Simulation summary

1. amorphous HfO₂ with 6.7 F atoms/nm², surface Hf atom (bonded to 4 O and 2 F, and to O of the adsorbate; 3.4 Å below the adsorbate-free surface's top heavy atom) beside reacted MoO2Cl2 (split into ClMoO2 (on Hf and O) and Cl (on Hf)), coverage 0.84 per nm²: r2SCAN on r2SCAN+rVV10 geometries (remark: one small patch, and a learned potential made the glass; the surface is metastable, as it has a lower form; other products may be lower) Bader charge of Hf (ground state) 2.67 e, Bader charge of Hf (with the core hole, counting its charge) 2.83 e
2. HCl on the pristine bixbyite Y₂O₃ (111) surface, coverage 0.52 per nm², intact: ωB97M-V//r2SCAN+rVV10 (remark: not checked against measurements; at best metastable, as a reacted form is lower in r2SCAN+rVV10) adsorption energy (negative if bound) -0.44 eV